Compound	Case	Method	Remark	Result
amorphous InGaZnO4 generated with a cooling rate of 270 K/ps	12 O atoms (those within 4 Å of the defect) at an O vacancy (charge 0; the missing O was bonded to 3 In and 1 Ga; nearest metals In at 1.5 Å, In at 2.1 Å, In at 2.4 Å, Ga at 2.8 Å and In at 3.7 Å)	r2SCAN	not checked against measurements; a learned potential made the glass	mean initial-state O 1s binding-energy shift (relative to the same atoms without the defect) -0.01 eV
amorphous SiO2 with 4.1 OH per nm²	Mo(CO)6 adsorbed on a full inhibitor layer of HCOOH (bound by HCOOH + OH* → CHO2* + H2O; 4.1 per nm²), less one molecule per cell,, 1.45 nm² cell, gas at 10 Pa	transition-state theory on optB88-vdW//r2SCAN+rVV10	not checked against measurements; one patch of a glass that a learned potential made; the slab has a lower form; with estimated vibrations	log10 of the equilibrium fractional coverage by the intact molecule, ignoring reactions (250 °C) -3.3